Computed values

Task: estimate the DFT-r2SCAN result for neutral antisite cadmium on the zinc sublattice (site 3 of 3) in monoclinic Zn3CdMgO5 (Cm) (30-atom supercell, referenced to the pure elements).
Answer: defect formation energy 1.13 eV

Q: What does DFT (LDA) give for a neutral strontium vacancy defect in orthorhombic MgCaSrPAs (Cmc2_1) (60-atom supercell, referenced to the pure elements) (remark: doubtful: it includes the strain energy of another functional's geometry)?
A: The defect formation energy is 5.16 eV.

Q: What does PET-OMat-S (machine-learned potential) give for a neutral Pt vacancy (site 2 of 3) in WPt5 (Cmmm) (36-atom cell, Pt-rich)?
A: The defect formation energy is 1.28 eV.

Q: What does TM give for a neutral In vacancy (site 2 of 3) in In6AlSb7 (Imm2) (28-atom cell, from the pure elements) (remark: doubtful: it includes the strain energy of another functional's geometry)?
A: The defect formation energy is 2.35 eV.

Task: estimate the r2SCAN+rVV10 result for a neutral Li interstitial in PbBPO5 (P3121) (24-atom cell, from the pure elements).
Answer: defect formation energy 0.62 eV

Q: What does r2SCAN+D3(BJ)-ATM give for neutral antisite tin on the zirconium sublattice in a sheet of SnZrS4 (36-atom supercell, referenced to the pure elements)?
A: The defect formation energy is 4.08 eV.

Q: What does DFT-HSE06 give for neutral antisite palladium on the scandium sublattice in trigonal Ga3PdRh2Sc3 (P31m) (27-atom supercell, referenced to the pure elements) (remark: doubtful: it includes the strain energy of another functional's geometry)?
A: The defect formation energy is 0.98 eV.

Q: What does DFT-r2SCAN give for a neutral titanium vacancy defect (site 2 of 2) in monoclinic Ti2HfSiO8 (P2) (24-atom supercell, referenced to the pure elements)?
A: The defect formation energy is 15.51 eV.

Task: estimate the DFT-r2SCAN result for a neutral magnesium vacancy defect in rhombohedral Al8MgSr3 (R3m) (48-atom supercell, referenced to the pure elements) (remark: doubtful).
Answer: defect formation energy 0.55 eV

Q: What does PBEsol+D3(BJ) give for neutral antisite phosphorus on the arsenic sublattice in monoclinic ordered AlP0.8As0.2 (Cm) (50-atom supercell, referenced to the pure elements) (remark: doubtful: it includes the strain energy of another functional's geometry)?
A: The defect formation energy is -0.27 eV.

Q: What does PET-MAD-S 1.6 (machine-learned potential) give for a neutral aluminum vacancy defect (4-fold site) in orthorhombic Al3GaPd4La2 (C222) (30-atom supercell, referenced to the pure elements) (remark: doubtful: it relaxed to a cell whose proportions differ from the given one's by over 8%)?
A: The defect formation energy is 1.78 eV.

Q: What does SevenNet-l3i5 (machine-learned potential) give for a neutral Sb-on-Cd antisite in CsKCd2Sb2 (P-3m1) (24-atom cell, from the pure elements)?
A: The defect formation energy is 0.45 eV.

Q: What does GAM give for a neutral silver vacancy defect (site 2 of 2) in tetragonal HgAg2GeTe4 (I-4) (32-atom supercell, referenced to the pure elements)?
A: The defect formation energy is 0.72 eV.

Q: What does DFT (LDA) give for a neutral arsenic vacancy defect (5-fold site) in orthorhombic MoAs2 (Cmc2_1) (36-atom supercell, As-rich conditions) (remark: doubtful: it includes the strain energy of another functional's geometry)?
A: The defect formation energy is 3.32 eV.

Task: estimate the DFT-HSE06 result for a neutral arsenic vacancy defect (site 4 of 4) in monoclinic AlGa2As2Sb (Pm) (24-atom supercell, referenced to the pure elements) (remark: doubtful: it includes the strain energy of another functional's geometry).
Answer: defect formation energy 3.78 eV

Task: estimate the r2SCAN+D3(BJ)-ATM result for neutral antisite niobium on the aluminum sublattice in rhombohedral Al2Nb2Ti3C3 (R-3m) (40-atom supercell, referenced to the pure elements).
Answer: defect formation energy 1.61 eV